Ru₄MnZr₅ (P4/mmm) by r2SCAN → net magnetic moment μ 0.22 μB/atom
ZnRuFeMo (F4̄3m) by r2SCAN → net magnetic moment μ 0.00 μB/atom
NiCoZr₂ (Amm2) by r2SCAN → net magnetic moment μ 0.00 μB/atom
Zn₂CuMn (P4/mmm) by r2SCAN → net magnetic moment μ 0.00 μB/atom